compound; space group; system; method; remark; maximum host-atom displacement [Å]
Al1 As2 Ga1; P1; neutral point defect Ga_i, 24-atom cell; r2SCAN meta-GGA; -; 0.174
As1 Co1 O6 Sr1; P312; neutral point defect Co_i, 27-atom cell; HSE06 hybrid DFT; -; 0.260
Cd1 Hg1 Te5 Zn3; P1; neutral point defect Te_i, 30-atom cell; r2SCAN meta-GGA; -; 1.420
SrRhF6; R-3m; neutral H interstitial, 24-atom cell; r2SCAN meta-GGA; -; 0.438
CaH2O2; P-3m1; neutral Ca interstitial, 70-atom cell; r2SCAN meta-GGA; -; 1.706
Ag2 Cl6 Rh1; R-3; neutral point defect O_i, 36-atom cell; r2SCAN+D3(BJ); -; 0.888
Cl6 Na2 Pb1 Sr1; R3; neutral point defect H_i, 40-atom cell; r2SCAN meta-GGA; -; 0.933
RbKSr2I6; R3; neutral Ar interstitial, 30-atom cell; DFT (PBEsol); -; 0.327
Fe1 O3 Sr2; Immm; neutral point defect Kr_i, 30-atom cell; r2SCAN meta-GGA; -; 2.461
Al9 Nb2 Ti1; Fmmm; neutral point defect O_i, 36-atom cell; r2SCAN meta-GGA; -; 0.232
NiZrF6; R-3; neutral Ni vacancy, 32-atom cell; r2SCAN meta-GGA; -; 0.305
Ge1 In1 Pd4 Pt1; P4/mmm; neutral point defect In_Pd, 28-atom cell; r2SCAN meta-GGA; -; 0.171
Ba3 Mg2 Zn1; P4/mmm; neutral point defect Zn_i, 24-atom cell; r2SCAN meta-GGA; -; 0.702
AgIn5S4Se4; P-42m; neutral Cu interstitial, 28-atom cell; r2SCAN meta-GGA; -; 3.919
PtAu2; I4/mmm; neutral Au interstitial, 27-atom cell; r2SCAN meta-GGA; -; 3.427
Cu2 Ge1 Ti1; P4/mmm; neutral point defect B_i, 32-atom cell; r2SCAN meta-GGA; -; 1.310
AgCuS; Cmcm; neutral Ag vacancy, 24-atom cell; r2SCAN meta-GGA; -; 0.190
Sr3Ag2Fe2O5S2; I4/mmm; neutral O vacancy (site 2 of 2), 28-atom cell; r2SCAN meta-GGA; not the ground state; 0.269
Ba4Sb3; I-43d; neutral Sb interstitial, 28-atom cell; r2SCAN meta-GGA; -; 0.451
Ge2 Ni1; Fm-3m; neutral point defect H_i, 24-atom cell; r2SCAN meta-GGA; -; 0.170
KAgRuF6; P312; neutral Ag interstitial, 27-atom cell; r2SCAN meta-GGA; -; 0.419
Al4 As3 Ga4 P5; Pmm2; neutral point defect P_i, 32-atom cell; r2SCAN meta-GGA; -; 0.618
Mn1 O6 Sr1 Te1; P312; neutral point defect Mn_i, 27-atom cell; r2SCAN meta-GGA; -; 0.248
Ge1 O2; Ima2; neutral point defect Cu_i, 36-atom cell; r2SCAN meta-GGA; -; 0.079
Cd6S5Se; R3; neutral S interstitial, 24-atom cell; HSE06 hybrid DFT; -; 0.987
Rb5AuO2Po; P4/mmm; neutral O vacancy, 36-atom cell; HSE06 hybrid DFT; -; 0.143
Ag1 In1 Sn2 Te4; P2/m; neutral point defect Ag_i, 32-atom cell; r2SCAN meta-GGA; -; 0.355
Ca5 Mn1 Se6; C2/m; neutral point defect Mn_i, 36-atom cell; r2SCAN meta-GGA; -; 1.251
Al1 As2 Ga2 P1; C2; neutral point defect Ga_i, 48-atom cell; r2SCAN meta-GGA; -; 0.215
Hf1 N5 Ti3 Zr1; R3m; neutral point defect H_i, 40-atom cell; r2SCAN meta-GGA; -; 0.128
Co4 Ga8 Y1; I4/mmm; neutral point defect H_i, 26-atom cell; r2SCAN meta-GGA; -; 0.100
Al4 Pd1 Y5; P4/mmm; neutral point defect C_i, 40-atom cell; r2SCAN meta-GGA; -; 0.159